Formula & Space group & Case & Theory & Transverse strain ε$_{⊥}$ orthogonal to [1-10] and the load under an applied tensile strain of 15% [%] & Transverse strain ε$_{⊥}$ orthogonal to [1-10] and the load under an applied tensile strain of 16.2% [%] & Transverse strain ε$_{⊥}$ orthogonal to [1-10] and the load under an applied tensile strain of 17.5% [%] & Transverse strain ε$_{⊥}$ orthogonal to [1-10] and the load under an applied tensile strain of 20% [%] \\
\hline
Si & Fd-3m & ordered alloy with Sb on 1 of 16 Si sites, neutral Si15Sb cell of symmetry F-43m, in tension along [111], other stresses relaxed & DFT-r2SCAN & -2.0 & -2.0 & -2.0 & -2.0 \\